According to DFT (PBEsol), ordered Cd0.8Mg0.2S0.8Se0.2 (R3m) ((11-20) in-plane biaxial strain of +1.6%) (remark: doubtful) has an ε(0) of 10.
According to DFT (PBEsol), BaAg2SiS4 (I222) (remark: doubtful) has an ε(0) of 12.
According to DFT (PBEsol), ordered Mg0.5Zn0.5Te (Pmc21) ((100) in-plane biaxial strain of -2.4%) has an ε(0) of 9.
According to DFT (PBEsol), LuZn3InO6 (R3m) (remark: doubtful) has an ε(0) of 16.